- m-HfO2, H–N defect pair (H_{i}–N_{O}), O site with Hf coordination number 3 and average bond distance 2.08 Å, supercell moment 1 μB for charge +3, 0 μB for charge +2, metastable atomic arrangement for charge +3: DFT-r2SCAN (remark: it has rearranged away from the named sites; one charge is never the lowest (negative U); the pair isn't bound at some charges; one charge would lose its carrier to a band; from an extrapolated curve; such values missed their lab check) relaxation energy in charge state +3, from the equilibrium geometry of charge state +2 0.92 eV, Huang–Rhys factor on the q = +3 potential energy surface, starting from the q = +2 structure 22
- wurtzite GaN (P63mc), Ge on N's site, net spin 2 μB at charge +1 and 1 μB at charge 0: DFT-r2SCAN (remark: such values missed their lab check) relaxation energy in charge state +1, from the equilibrium geometry of charge state 0 0.45 eV, Huang–Rhys factor on the q = +1 potential energy surface, starting from the q = 0 structure 11, ħΩ (charge +1, +1/0 configuration coordinate) 32 meV, relaxation energy in charge state 0, from the equilibrium geometry of charge state +1 0.50 eV, Huang–Rhys factor on the q = 0 potential energy surface, starting from the q = +1 structure 12, ħΩ (charge 0, +1/0 configuration coordinate) 34 meV
- InGaZnO4 (P2/m), vacancy of Zn next to interstitial H, with its cations ordered, net spin 1 μB at charge +2 and 0 μB at charge +1: DD-r²SCAN (remark: such values missed their lab check) relaxation energy in charge state +2, from the equilibrium geometry of charge state +1 0.99 eV, Huang–Rhys factor on the q = +2 potential energy surface, starting from the q = +1 structure 31, ħΩ (charge +2, +2/+1 configuration coordinate) 27 meV, relaxation energy in charge state +1, from the equilibrium geometry of charge state +2 1.33 eV, Huang–Rhys factor on the q = +1 potential energy surface, starting from the q = +2 structure 38, ħΩ (charge +1, +2/+1 configuration coordinate) 31 meV
- alpha-quartz SiO2 (P3_221), vacancy–Sn defect pair (VO–SnSi), total spin moment of 1 μB in the -1 charge state and 0 μB in the -2 charge state: DFT-HSE06 (remark: the same atoms are lower as another defect; such values missed their lab check) relaxation energy in charge state -1, from the equilibrium geometry of charge state -2 1.29 eV, Huang–Rhys factor on the q = -1 potential energy surface, starting from the q = -2 structure 47, ħΩ (charge -1, -1/-2 configuration coordinate) 22 meV, relaxation energy in charge state -2, from the equilibrium geometry of charge state -1 1.33 eV, Huang–Rhys factor on the q = -2 potential energy surface, starting from the q = -1 structure 45, ħΩ (charge -2, -1/-2 configuration coordinate) 24 meV
- bixbyite In2O3 (Ia-3), vacancy of In, on the In site with 6 O neighbours at a mean 2.19 Å, net spin 0 μB at charge -1 and 1 μB at charge -2, in a metastable form at charge -1: DFT-HSE06 (remark: one charge is never the lowest (negative U); a lower electronic state was found; such values missed their lab check) relaxation energy in charge state -1, from the equilibrium geometry of charge state -2 0.48 eV, Huang–Rhys factor on the q = -1 potential energy surface, starting from the q = -2 structure 15, ħΩ (charge -1, -1/-2 configuration coordinate) 21 meV, relaxation energy in charge state -2, from the equilibrium geometry of charge state -1 0.58 eV, Huang–Rhys factor on the q = -2 potential energy surface, starting from the q = -1 structure 16, ħΩ (charge -2, -1/-2 configuration coordinate) 29 meV
- wurtzite AlN (P63mc), Zn on Al's site, net spin 2 μB at charge +1 and 1 μB at charge 0: DD-r²SCAN (remark: such values missed their lab check) relaxation energy in charge state +1, from the equilibrium geometry of charge state 0 0.57 eV, Huang–Rhys factor on the q = +1 potential energy surface, starting from the q = 0 structure 12, ħΩ (charge +1, +1/0 configuration coordinate) 37 meV, relaxation energy in charge state 0, from the equilibrium geometry of charge state +1 0.74 eV, Huang–Rhys factor on the q = 0 potential energy surface, starting from the q = +1 structure 13, ħΩ (charge 0, +1/0 configuration coordinate) 48 meV
- beta-Si3N4 (P63/m), interstitial O, net spin 1 μB at charge +1 and 0 μB at charge 0, in a metastable form at charge 0: DFT-HSE06 (remark: such values missed their lab check) relaxation energy in charge state +1, from the equilibrium geometry of charge state 0 0.92 eV, Huang–Rhys factor on the q = +1 potential energy surface, starting from the q = 0 structure 13, ħΩ (charge +1, +1/0 configuration coordinate) 61 meV, relaxation energy in charge state 0, from the equilibrium geometry of charge state +1 1.11 eV, Huang–Rhys factor on the q = 0 potential energy surface, starting from the q = +1 structure 15, ħΩ (charge 0, +1/0 configuration coordinate) 67 meV
- ZrHfO4 (Pc), W substituting for Hf (WHf), total spin moment of 2 μB in the 0 charge state and 3 μB in the -1 charge state: DFT-r2SCAN (remark: such values missed their lab check) relaxation energy in charge state 0, from the equilibrium geometry of charge state -1 1.31 eV, Huang–Rhys factor on the q = 0 potential energy surface, starting from the q = -1 structure 43, ħΩ (charge 0, 0/-1 configuration coordinate) 26 meV, ħΩ (charge -1, 0/-1 configuration coordinate) 19 meV
- monoclinic ZrO2, Cr substituting for Zr (CrZr), total spin moment of 3 μB in the -1 charge state and 4 μB in the -2 charge state: DFT-r2SCAN (remark: from an extrapolated curve; such values missed their lab check) relaxation energy in charge state -2, from the equilibrium geometry of charge state -1 0.88 eV
- Si, substitutional Bi atom (BiSi), total spin moment of 0 μB in the +1 charge state and 1 μB in the 0 charge state: DFT-HSE06 (remark: depends on the cell's size; such values missed their lab check) relaxation energy in charge state +1, from the equilibrium geometry of charge state 0 0.01 eV, Huang–Rhys factor on the q = +1 potential energy surface, starting from the q = 0 structure 0.32, ħΩ (charge +1, +1/0 configuration coordinate) 40 meV, relaxation energy in charge state 0, from the equilibrium geometry of charge state +1 0.01 eV, Huang–Rhys factor on the q = 0 potential energy surface, starting from the q = +1 structure 0.31, ħΩ (charge 0, +1/0 configuration coordinate) 37 meV
- α-Al2O3, Co interstitial (Co_{i}), total spin moment of 0 μB in the -1 charge state and 1 μB in the -2 charge state: DFT-HSE06 (remark: a lower electronic state was found; from an extrapolated curve; such values missed their lab check) relaxation energy in charge state -2, from the equilibrium geometry of charge state -1 2.86 eV
- 4H-SiC, vacancy–Cl defect pair (VC–ClC), kk configuration on C sites, total magnetic moment 0 μ_B for q = +3 and 1 μ_B for q = +2, metastable configuration for q = +3: DD-r²SCAN (remark: such values missed their lab check) relaxation energy in charge state +3, from the equilibrium geometry of charge state +2 0.59 eV, Huang–Rhys factor on the q = +3 potential energy surface, starting from the q = +2 structure 15, ħΩ (charge +3, +3/+2 configuration coordinate) 35 meV, relaxation energy in charge state +2, from the equilibrium geometry of charge state +3 0.64 eV, Huang–Rhys factor on the q = +2 potential energy surface, starting from the q = +3 structure 15, ħΩ (charge +2, +3/+2 configuration coordinate) 39 meV
- β-Ga2O3 (C2/m), W on Ga's site, on the Ga site with 6 O neighbours at a mean 2.00 Å, net spin 1 μB at charge +2 and 2 μB at charge +1: DFT-HSE06 (remark: such values missed their lab check) relaxation energy in charge state +2, from the equilibrium geometry of charge state +1 1.02 eV, Huang–Rhys factor on the q = +2 potential energy surface, starting from the q = +1 structure 19, ħΩ (charge +2, +2/+1 configuration coordinate) 46 meV, relaxation energy in charge state +1, from the equilibrium geometry of charge state +2 1.01 eV, Huang–Rhys factor on the q = +1 potential energy surface, starting from the q = +2 structure 20, ħΩ (charge +1, +2/+1 configuration coordinate) 45 meV
- Ge, substitutional Mn atom (MnGe), total spin moment of 3 μB in the 0 charge state and 4 μB in the -1 charge state: DFT-HSE06 (remark: may be a broken-symmetry spin state; such values missed their lab check) relaxation energy in charge state 0, from the equilibrium geometry of charge state -1 0.03 eV, Huang–Rhys factor on the q = 0 potential energy surface, starting from the q = -1 structure 4.7, ħΩ (charge 0, 0/-1 configuration coordinate) 7 meV, relaxation energy in charge state -1, from the equilibrium geometry of charge state 0 0.05 eV, Huang–Rhys factor on the q = -1 potential energy surface, starting from the q = 0 structure 5.0, ħΩ (charge -1, 0/-1 configuration coordinate) 10 meV
- GaAs, Ga-site vacancy (VGa), total spin moment of 1 μB in the -2 charge state and 0 μB in the -3 charge state: HISS (remark: such values missed their lab check) relaxation energy in charge state -2, from the equilibrium geometry of charge state -3 0.24 eV, Huang–Rhys factor on the q = -2 potential energy surface, starting from the q = -3 structure 19, ħΩ (charge -2, -2/-3 configuration coordinate) 13 meV, relaxation energy in charge state -3, from the equilibrium geometry of charge state -2 0.36 eV, Huang–Rhys factor on the q = -3 potential energy surface, starting from the q = -2 structure 25, ħΩ (charge -3, -2/-3 configuration coordinate) 14 meV
- zinc-blende SiGe (F-43m), interstitial H, an ordered alloy, net spin 0 μB at charge +1 and 1 μB at charge 0, in a metastable form at charge 0: DFT-HSE06 (remark: one charge is never the lowest (negative U); such values missed their lab check) relaxation energy in charge state +1, from the equilibrium geometry of charge state 0 0.08 eV, Huang–Rhys factor on the q = +1 potential energy surface, starting from the q = 0 structure 3.3, ħΩ (charge +1, +1/0 configuration coordinate) 23 meV, relaxation energy in charge state 0, from the equilibrium geometry of charge state +1 0.06 eV, Huang–Rhys factor on the q = 0 potential energy surface, starting from the q = +1 structure 3.1, ħΩ (charge 0, +1/0 configuration coordinate) 19 meV